Simulation summary

Within rev-vdW-DF2, In5 S4 Sb1 Te5 (P3m1, #156) (lattice parameters set to Bi5SbS4Te5 values) is found to have a calculated band gap Eg of 0.00 eV.

Within vdW-DF2, Al2 As2 N1 Sb1 (Imm2, #44) is found to have an average DOS within approximately ±0.2 eV of the Fermi level of 0.298 states/eV per atom.

Br4 C4 S3 (P-1, #2) (biaxial ε∥ = +0.75%, (010) plane) was studied in DSH, where its calculated Eg (direct) equals 4.125 eV.

Within LDA, ordered Hf0.5Ti0.5SSe (P-3m1, #164) (remark: doubtful: it includes the strain energy of another functional's geometry) is found to have a heat of formation of -1.34 eV atom⁻¹.

Within r2SCAN+D3(BJ), Mo1 Te6 V2 (C2/m, #12) (ε_[100] = +0.75%, uniaxial) is found to have a unit-cell parameter a of 17.30 Å, a b of 3.549 Å, a unit-cell parameter c of 7.971 Å, a D_calc of 7.074 g/cm³, a mean nearest-neighbour (NN) spacing of 2.623 Å and a smallest first-neighbour distance of tellurium of 2.542 Å.

Na2Al2As3 (P21/c) (+1.2% biaxial strain in the (010) plane) was studied in PBEsol, where its strain energy equals 1.474 meV/atom and its average of the two in-plane principal stresses (tension taken as positive) equals 0.869 GPa.

Ag5Ga3 (C2/m) was studied in r²SCAN, where its cell volume per atom equals 16.9 Å³/atom.

ordered Pb2SnSe2.5Te0.5 (P3m1, #156) ([1-100], [11-20] shear strain component = +1.2%) was studied in PBEsol, where its mean nearest-neighbour (NN) spacing equals 3.014 Å, its smallest first-neighbour distance of tin equals 2.965 Å and its maximum distance from Sn to its first-shell neighbors equals 3.028 Å.